With GAM, we obtain for Cd₂Sn₂AsSb₃ in C2, monoclinic ([100] axis strained uniaxially by +3%) a V/N of 36.8 Å³ per atom.
With PET-OMat-S (machine-learned potential), we obtain for ScAlN₂ in P4/mmm, tetragonal (under 4.5 GPa) a V/N of 10.0 Å³ per atom.
With HSE06, we obtain for V₅Au in Cmmm, orthorhombic a V/N of 13.7 Å³ per atom.
With HSE06, we obtain for Nb₅Mn in Cmmm, orthorhombic a V/N of 16.6 Å³ per atom.
Calculations on NaAg4Cl5 in I4/mmm (+0.75% uniaxial strain along [001]) with PET-MAD-S 1.6+D3(BJ) (machine-learned potential) yield a V/N of 21.1 Å³ per atom.
Calculations on BeTe in F-43m (-2.25% uniaxial strain along [110]) with HSE06 yield a V/N of 22.0 Å³ per atom.
Calculations on Cs₄CdHgBr₂ in Amm2, orthorhombic with PBEsol yield a V/N of 49.2 Å³ per atom.
Calculations on Ti₂CSi in P6₃/mmc, hexagonal (biaxial ε_∥ = +0.5%, (0001) plane) with PBEsol yield a V/N of 12.7 Å³ per atom.